Calculated properties

ordered In0.5Ga0.5S (P6_3mc, #186), two-dimensional crystal, 1-layer | RPBE+D3 (remark: doubtful) | ionization energy: 6.47 eV
Sn2Pt2S7Se (P3m1), neutral Sn interstitial, 36-atom cell, from the pure elements | DFT (PBEsol) (remark: doubtful: it includes the strain energy of another functional's geometry) | defect formation energy: 1.10 eV
Ga4SeS3 (P3m1), Cd substituting for Ga (site 3 of 4), 1 in 16 | r2SCAN+rVV10 (remark: doubtful: the moment doesn't fit the electron count, so bands are partly filled on this k-mesh) | net spin moment of the cell: 0.778 μB | largest spin moment on one atom: 0.069 μB
GeSb2Se2Te2 (R3m, #160) | DFT-LDA (remark: without LO-TO splitting) | top optical phonon: 196 cm-1
Si2Ge2H, two-dimensional crystal | r2SCAN meta-GGA | electron affinity: 3.83 eV
Sc2InN3 (P-3m1, #164), substitutional Cd on the In site, 1 in every 8 substituted | SCAN (remark: doubtful: it includes the strain energy of another functional's geometry) | substitution energy: 1.74 eV
ordered Mg0.5Cd0.5O (Pm, #6) | MACE-MPA-0 (machine-learned potential) | volume: 14.5 Å³/atom
BaPd2PAs (P4mm, #99), substitutional Sr on the Ba site, 25% Sr doping | SCAN (remark: doubtful) | density of states within about 0.4 eV of the Fermi level: 0.345 states/eV per atom
CsCl-type RuSi (Pm-3m), As substituting for Si, 1 in 16 | r2SCAN meta-GGA | substitution energy: 1.75 eV
CoAg2Al3 (P3m1), neutral Ag vacancy (next to 6 Ag, 3 Al and 3 Co), 24-atom cell, from the pure elements | SevenNet-l3i5 (machine-learned potential) | defect formation energy: 0.59 eV
ordered Sn0.5Si0.5O2 (Cmmm, #65), neutral O self-interstitial, 24-atom cell, chemical potentials of the pure elements | DFT (PBEsol) | defect formation energy: 1.70 eV
ordered HgS0.5Se0.5 (P3m1, #156), (11-20) surface, 6.5-Å-thick slab | DFT (PBE) | surface energy: 0.14 J/m2